Compound, Symmetry, System, Functional, Static permittivity entered in the AMSET transport calculation, Effective polar-mode energy Epo [meV]
NaAgGa2O4, P-3m1, "temperature: 900, bands: hse06, carriers: electrons, doping: 19", phonons at Γ and the response to a field (r²SCAN), 10.4, 68
CaGeTe2, #166, "temperature: 300, bands: hse06, carriers: electrons, doping: 19", phonons at Γ and the response to a field (r²SCAN), 95.3, 20
Al2TeS2, #109, -, phonons at Γ and the response to a field (r²SCAN+rVV10), 7.5, 41
Cd3Se2S, #9, -, phonons at Γ and the response to a field (r²SCAN), 9.8, 28
kesterite Cu2ZnGeS4, #82, -, phonons at Γ and the response to a field (r²SCAN), 10.4, 39
BiScS3, Pnma, "temperature: 600, bands: hse06, carriers: holes, doping: 19", phonons at Γ and the response to a field (r²SCAN+rVV10), 25.9, 30
MgHg2Se3, #44, "temperature: 900, bands: hse06, carriers: electrons, doping: 19", phonons at Γ and the response to a field (r²SCAN), 16.4, 16
Li3P, #194, -, phonons at Γ and the response to a field (r²SCAN+rVV10), 10.8, 50